DFT results

Formula	Symmetry	System	Theory	Result
monoclinic Bi2 S3 Sb2 Te3	Cm, no. 8	-	PBE+D3(BJ)	a-axis length 7.163 angstrom; length of lattice vector b 4.136 angstrom; c 19.17 angstrom
orthorhombic Ba1 N2 Na4	Fddd, no. 70	O replacing N (ON), substituted fraction x = 1/8	PBE	a-axis length 6.450 angstrom; length of lattice vector b 6.454 angstrom; c 30.18 angstrom; average of the 2 shortest interatomic distances from the doping site 2.237 angstrom; relative change in volume per atom -0.035 %